We ran transition-state theory on optB88-vdW//r²SCAN+rVV10 (no better than guessing on published processes) on the initial uptake of tricarbonyl(trimethylenemethane)ruthenium after the inhibitor acetylacetone (enol) (100 Pa; a full layer wherever it stays) on wurtzite CoO(0001) with 5.7 bridging OH per nm² (a model of cobalt's native oxide) versus amorphous SiO2 with 4.1 OH per nm² (precursor partial pressure 10 Pa) (remark: r2SCAN+rVV10 missed its lab check on sticking probabilities; first steps on ideal surfaces, not a film's selectivity; one patch of a glass that a learned potential made; the limits are for a further step that takes 1 s or no time; the reference surface relaxed to a lower form; the slab has a lower form; this approach missed its lab check on selectivity; this method nearly closes the oxide's gap; uptake on oxidised Co is rough) and found that its lower end of the estimated range of log10 of the oxidised Co versus SiO₂ uptake-rate ratio at 250 °C is -16.2, its lower end of the estimated range of log10 of the oxidised Co versus SiO₂ uptake-rate ratio at 350 °C is -12.9, its upper bound of the log10 uptake-rate ratio of oxidised Co to SiO₂ at 250 °C is -14.0 and its upper bound of the log10 uptake-rate ratio of oxidised Co to SiO₂ at 350 °C is -9.0.